formula	space group	case	theory	remark	result
SiH2Cl adsorbed on Ni-terminated δ-Ni2Si(100) (axes b < a < c) precovered with 22.9 Ni per nm²	-	1.05 nm² cell	RPBE//rev-vdW-DF2	the same calculation in rev-vdW-DF2 missed its lab check on clean surfaces	formation energy (against SiH4(g), HCl(g) and H2(g)) -2.38 eV; change in adsorption energy from the clean surface (positive if weaker) -0.44 eV
cluster of 6 Mg atoms on Ag(111)	-	unreacted with the surface	r2SCAN+rVV10	this method missed its lab check	energy of the heaped or upright form less the flat-lying form 0.21 eV
amorphous In-Zn-O with In:Zn = 1:1	-	O atom (of a hydroxyl; neighbours Zn at 2.00 Å (which has 4 O), In at 2.20 Å (5 O), In at 2.22 Å (5 O); H at 1.009 Å; 1.01 Å from the defect) at an O vacancy holding two H (charge +2; as one H on metal and a hydroxyl; the missing O was bonded to 2 In and 2 Zn; nearest metals Zn at 1.9 Å, In at 2.1 Å, Zn at 2.6 Å, In at 3.0 Å and In at 3.6 Å)	r2SCAN ΔSCF	a learned potential made the glass; without the cell's charged background, about 0.2 eV higher per unit of positive charge	core-level O 1s binding-energy shift (relative to its element's mean in the defect-free film) 1.59 eV
WN	Pm-3m, No. 221	interstitial tantalum (Ta_i) diffusion	optB86b-vdW on r2SCAN geometries	not checked against measurements	migration barrier (along [001]) 7.65 eV; upper bound on the migration barrier (in all three dimensions) 7.65 eV; solution energy at the highest saddle (against bulk Ta) 6.83 eV
amorphous indium gallium zinc oxide with an atomic ratio of In:Ga:Zn = 3:2:1	-	O atom (bonded to 2 In and 1 Ga; 3.94 Å from the defect) at an O vacancy holding two H (charge 0; as two H on metals; the missing O was bonded to 3 In and 1 Ga; nearest metals In at 2.1 Å, Ga at 2.2 Å, In at 2.4 Å, In at 2.4 Å and Ga at 3.7 Å)	HSE06 on r2SCAN geometries	such values missed their lab check; a learned potential made the glass	quadrupole coupling C_Q of ¹⁷O 4.57 MHz
t-ZrO2:Nd (P42/nmc) with 6.25% Nd on the cation sublattice and 1.56% charge-compensating V_O on the O sublattice	-	-2% biaxial strain relative to the polar phase's (001) plane, lowest-energy orientation for this phase, one Zr30Nd2O63 SQS cell	r2SCAN+rVV10	not checked against measurements	mean optical permittivity 5.06
amorphous Ga-Zn-O with Ga:Zn = 5:1	-	Ga atom (bonded to 4 O at 1.84 to 1.87 Å), quenched sample no. 4, free of defects	LAK on r2SCAN geometries	such values missed their lab check; a learned potential made the glass	quadrupole coupling C_Q of ⁷¹Ga 14.7 MHz
monoclinic HfO2	P21/c, No. 14	substitutional titanium on the hafnium site complexed with substitutional indium on the hafnium site (Ti_Hf–In_Hf), minimum-energy configuration at every charge state	DD-r2SCAN	the pair may not be bound; the supercell may bias an open shell's anisotropy; not checked against measurements	lowest principal value of the elastic dipole (positive if it expands the crystal) (charge -2, Fermi level at the valence band top) -1.2 eV; middle principal value of the elastic dipole (positive if it expands the crystal) (charge -2, Fermi level at the valence band top) 2.8 eV; highest principal value of the elastic dipole (positive if it expands the crystal) (charge -2, Fermi level at the valence band top) 9.4 eV